Computed values

formula	symmetry	system	experiment	theory	result
CdTeMoO6	#113	freestanding sheet, number of layers: 2	bulk CdTeMoO6 (tetragonal, P-421m): band gap = 3.59 eV	PBE+D3(BJ)	calculated minimum direct band gap 3.167 eV
diamond-cubic germanium	-	-	bulk modulus = 74.9 GPa (diamond structure, 295 K)	DFT-PBE	bulk modulus B 60 GPa